HSE06 run on α-alumina in R-3c, rhombohedral, point defect Se_O, net spin 0 μB at charge +2 and 1 μB at charge +1 (remark: one charge is never the lowest (negative U); a lower electronic state was found; one vibration describes it poorly; such values missed their lab check) finished: Huang Rhys factor (charge +2, from the geometry of charge +1) = 53, effective phonon energy (charge +2, along the +2/+1 configuration coordinate) = 37 meV, Huang Rhys factor (charge +1, from the geometry of charge +2) = 91, effective phonon energy (charge +1, along the +2/+1 configuration coordinate) = 26 meV, emission width at 0 K (electron capture at charge +2) = 0.68 eV
HISS run on diamond cubic silicon in Fd-3m, cubic, point defect N_Si, net spin 0 μB at charge +1 and 1 μB at charge 0 (remark: one vibration describes it poorly; such values missed their lab check) finished: Huang Rhys factor (charge +1, from the geometry of charge 0) = 12, effective phonon energy (charge +1, along the +1/0 configuration coordinate) = 37 meV, Huang Rhys factor (charge 0, from the geometry of charge +1) = 23, effective phonon energy (charge 0, along the +1/0 configuration coordinate) = 23 meV